[harmonic transition-state theory on optB88-vdW//rev-vdW-DF2] the reaction CH4* → CH3* + H* on Ru(0001) precovered with 6.9 CH3 per nm², 1.02 nm² cell (remark: the same calculation in rev-vdW-DF2 missed its lab check on clean surfaces' barriers): log10 k_fwd (s⁻¹) at 200 °C = 2.4, log10 k_fwd (s⁻¹) at 300 °C = 3.7, log10 k_fwd (s⁻¹) at 400 °C = 4.7, log₁₀(k_−1/s⁻¹), reverse step, per site with θ = 1 for each reacting adsorbate, T = 300 °C = 8.4, log10 of the reactive sticking probability at 300 °C, assuming no blocking by the layer = -6.9